| compound | symmetry | functional | magnetization M [μB/atom] |
|---|---|---|---|
| TiBr2Cl | P1 | HSE06+D3(BJ) | 0.2 |